Calculated properties

formula & symmetry & case & functional & remark & heat of formation [eV/atom] & measured \\
\hline
Sr2LaMn2O7 & I4mm & spins ferromagnetic & DFT (PBEsol) & - & -2.66 & - \\
GaAlNi$_{3}$Ti & Pmm2 & - & DFT (PBEsol) & - & -0.51 & - \\
SnAgRhMn & F-43m & - & BLYP & - & 0.02 & - \\
Mg2Au3Ag4 & C2/m & - & hybrid DFT (HSE06) & doubtful: it includes the strain energy of another functional's geometry & -0.27 & - \\
Sn$_{5}$S$_{6}$ & C2/m & - & DFT (r2SCAN) & - & -0.40 & - \\
CoHf$_{15}$ & Cmmm & - & DFT (r2SCAN) & - & 0.13 & - \\
ordered RuSi$_{0.5}$Ge$_{0.5}$ & P3m1 & - & DFT (r2SCAN) & - & -0.41 & - \\
Al$_{2}$B$_{2}$P$_{3}$As & P3m1 & - & hybrid DFT (HSE06) & doubtful: it includes the strain energy of another functional's geometry & -0.23 & - \\
In$_{3}$Pd$_{2}$Ag$_{4}$Au$_{3}$ & P3m1 & - & hybrid DFT (HSE06) & - & -0.11 & - \\
Al$_{2}$Cu$_{4}$MnMg & P4/mmm & - & DFT (r2SCAN) & not the ground state & -0.21 & - \\
GaAl$_{2}$Fe$_{3}$ & P-3m1 & - & hybrid DFT (HSE06) & doubtful: it includes the strain energy of another functional's geometry & 0.10 & - \\
Al$_{2}$CdNi$_{3}$ & P4/mmm & - & DFT (PBEsol) & - & -0.46 & - \\
FeIrScB$_{2}$ & I-4m2 & - & DFT (LDA) & doubtful: it includes the strain energy of another functional's geometry & -0.66 & - \\
IrO2 & P42/mnm & - & WC & doubtful: it includes the strain energy of another functional's geometry & -0.88 & formation enthalpy = -249.4 kJ/mol \\
In$_{3}$Pt$_{3}$Sc$_{2}$Zr & Amm2 & - & hybrid DFT (HSE06) & - & -1.06 & - \\
Co3Ni2AgSb6 & R-3 & - & PET-OMat-S (machine-learned potential) & - & -0.11 & - \\